DFT results

A Hg atom occupying an Ag lattice site (Hg_Ag) in AgBiF5 [C2/c] (1 in 4) was studied in PBEsol, where its electronic DOS in a window of about ±0.4 eV centered on the Fermi energy equals 0.208 states/eV per atom. A neutral H interstitial in Pt5S5Se3Te2 [P3m1] (45-atom cell) was studied in r2SCAN, where its electronic DOS in a window of about ±0.4 eV centered on the Fermi energy equals 0.202 states/eV per atom.